DFT results

Li2RaGeSe4 (space group I-42m), -2.4% uniaxial strain along [100], other dimensions held by DD-r²SCANH → calculated energy band gap 2.91 eV
tetragonal CaNb2In4 (space group I4/mmm, No. 139) by DFT-PBEsol → mean density of states in a window of roughly ±0.2 eV centred on E_F 0.669 states/eV per atom, G_VRH 51.99 GPa, VRH Young's modulus 131.7 GPa, elastic constant C11 138.1 GPa, elastic constant C12 85.21 GPa, elastic constant C13 59.87 GPa
rhombohedral TaV2MoO6 (space group R3, No. 146), ε_biax = +0.8% in the (0001) plane by DFT (r2SCAN) (remark: doubtful) → mean density of states in a window of roughly ±0.2 eV centred on E_F 0.305 states/eV per atom, spin polarization around the Fermi energy -46.41 %, energy difference ΔE with respect to the unstrained lattice 0.411 meV per atom
Sn4Pb2STe5 (space group P3m1), -3% uniaxial strain along [11-20] by DFT-PBEsol → average volume per atom 30.2 A^3/atom
MgHg3S4 (space group R3m), +4.5% biaxial strain in the (11-20) plane, other dimensions held by SevenNet-0 (machine-learned potential) → energy difference ΔE with respect to the unstrained lattice 32.58 meV per atom, mean biaxial stress (tension positive) 4.083 GPa
Sr2Fe2BiPN (space group Cm) by hybrid DFT (HSE06) (remark: doubtful: it includes the strain energy of another functional's geometry) → enthalpy of formation -0.52 eV atom⁻¹
hexagonal VCo3 (space group P63/mmc, No. 194), ε_biax = -3% in the (10-10) plane by MEAM (force field) → energy difference ΔE with respect to the unstrained lattice 19.08 meV per atom, mean biaxial stress (tension positive) -9.355 GPa
trigonal LaMnSbO6 (space group P312, No. 149), ε_biax = -1% in the (0001) plane by DFT-PBEsol → average volume per atom 13.0 A^3/atom
KRuO3 (space group P21/c), +1% biaxial strain in the (001) plane by PBEsol+DMFT → maximum PM-phase persistent d-shell moment 0.684 μB, maximum instantaneous local moment of a d shell 1.569 μB
Ti5NbIr6 (space group Immm), on the lattice of Ti5NbCo6 by DFT-PBEsol → Debye temperature derived from elastic moduli 453.6 K
orthorhombic PdSiTe (space group Pca21, No. 29) by hybrid DFT (HSE06) → calculated energy band gap 0.00 eV
triclinic C9H11ClN2O (space group P-1, No. 2), at 2 GPa by rVV10 (remark: doubtful) → hole conductivity effective mass (directional harmonic mean) 1.637 m_0